| Compound | Space group | Case | Method | Remark | Result |
|---|---|---|---|---|---|
| atomic H adsorbed on Si(111), with one H on each top Si atom | - | 0.87 adsorbates per nm² | r²SCAN+rVV10 | at best metastable, as a reacted form is lower in r2SCAN+rVV10; a bond of the surface opens; some Bader basins are ill defined | net QTAIM charge of the adsorbate -0.66 e |
| bare Cu(111) | - | full inhibitor layer of (dimethylamino)dimethyl(octyl)silane (bound by SiMe2(nOct)(NMe2) → SiC12H28N* + ½ H2), 1.48 nm² cell, 1.3 molecules per nm² | rev-vdW-DF2//r²SCAN+rVV10 | r2SCAN+rVV10 missed its lab check on layers' densities and losses | average reaction energy per molecule -0.55 eV; re-adsorption reaction energy of the least strongly bound molecule -0.60 eV |
| amorphous InGaZnO4 | - | In atom (with a share of the trapped electrons; neighbours O at 2.13, 2.21, 2.32 and 2.35 Å; nearest metal Zn at 2.89 Å; 3.44 Å from the defect) at an O vacancy holding one H (charge -1; as H on metal; the missing O was bonded to 1 In, 1 Ga and 2 Zn; nearest metals Ga at 1.7 Å, Zn at 2.0 Å, Zn at 2.4 Å, In at 3.1 Å and Ga at 3.2 Å) | LAK on r²SCAN geometries | such values missed their lab check, which had only other elements; a learned potential made the glass; it may ionize in a larger cell; metals trap two of the electrons, and in HSE06 such forms are almost never as stable as charge +1 | ¹¹⁵In nuclear quadrupole coupling constant (C_Q) -193 MHz; quadrupole asymmetry parameter η 0.51 |
| NbAl$_3$ | I4/mmm, no. 139 | bound F–vacancy pair, with the vacancy on the Nb site, | RPBE on rescaled r²SCAN geometries | not checked against measurements | log10 of the vacancy concentration per host atom required to trap 50% of the F at 100 °C -33.3; log10 of the vacancy concentration per host atom required to trap 50% of the F at 400 °C -18.9; log10 of the vacancy concentration per host atom required to trap 50% of the F at 800 °C -12.3 |